Calculations on PbCdSn2S4 [C2/m] with MS-PBEl yield a mean electron effective mass of 0.29 electron masses.

With rev-vdW-DF2, we obtain for a 2D slab of m-GaTe (1 monolayer) a mean electron effective mass of 0.30 electron masses.

With r²SCAN+rVV10, we obtain for Pb₄SnSe₂Te₃ [No. 44] a mean electron effective mass of 0.15 electron masses.

Calculations on BaSiSe3 [C2/m] with DFT (LDA) yield a mean electron effective mass of 0.73 electron masses.

Calculations on HfMoO₄ [No. 141] with r²SCAN+D3(BJ)-ATM yield a mean electron effective mass of 1.02 electron masses.

With rVV10, we obtain for a 2D slab of ZrSn₃S₇Se [No. 6] (number of layers: 2) (remark: doubtful: the gap is so narrow that the bands may be inverted) a mean electron effective mass of 0.40 electron masses.

Calculations on a 2D slab of Cu₂HfSe₃ [No. 11] (1 monolayer) with r²SCAN+D3(BJ)-ATM yield a mean electron effective mass of 0.31 electron masses.

With v2-sregTM, we obtain for KCuSiC [No. 99] a mean electron effective mass of 0.40 electron masses.

Calculations on Na₂BaSiSe₄ [No. 121] with r²SCAN+SOC yield a mean electron effective mass of 0.45 electron masses.

With rVV10, we obtain for Sr₂SI₂ [No. 12] (remark: doubtful) a mean electron effective mass of 0.83 electron masses.

Calculations on a 2D slab of InGa₅Te₄S₂ [No. 8] (number of layers: 2) with BEEF-vdW yield a mean electron effective mass of 0.32 electron masses.

Calculations on a 2D slab of ScSe₂ [No. 2] (1 monolayer) with rVV10 yield a mean electron effective mass of 0.94 electron masses.

Calculations on Sb₃As₅Se₁₂ [No. 6] with r²SCAN+D3(BJ) yield a mean electron effective mass of 0.34 electron masses.

With r²SCAN+rVV10, we obtain for In₂AlPSbAs [No. 6] a mean electron effective mass of 0.05 electron masses.

Calculations on a sheet of Mo3S3SeTe2 [Cm] (2 layers) with vdW-DF3-opt1 (remark: doubtful) yield a mean electron effective mass of 0.71 electron masses.

With DFT (LDA), we obtain for Ca₂PbBr₆ [No. 12] a mean electron effective mass of 0.71 electron masses.